First-principles data

[BEEF-vdW] trigonal Ni2 Pt1 Ru3 (#156): E_form = 0.05 eV atom⁻¹
[r²SCAN] tetragonal Ag2 Ga2 Sc1 (#139): E_form = -0.25 eV atom⁻¹
[HSE] orthorhombic Ag1 Cu1 Hf1 Se3 (#63) (remark: doubtful: it includes the strain energy of another functional's geometry): E_form = -0.80 eV atom⁻¹
[r²SCAN] monoclinic Al1 Ga2 K3 O6 (#12): E_form = -2.13 eV atom⁻¹
[PET-OMat-S (machine-learned potential)] tetragonal Al3 Pt4 Ti1 (#123): E_form = -0.93 eV atom⁻¹
[r²SCAN+D3(BJ)-ATM] Ga3AlP2Bi2 (Amm2) (remark: doubtful: it includes the strain energy of another functional's geometry): E_form = -0.16 eV atom⁻¹
[r²SCAN] orthorhombic La1 Na1 Pb1 Se1 Te2 (#63): E_form = -1.17 eV atom⁻¹
[r²SCAN] cubic Fe1 Mn1 Mo2 (#216): E_form = 0.21 eV atom⁻¹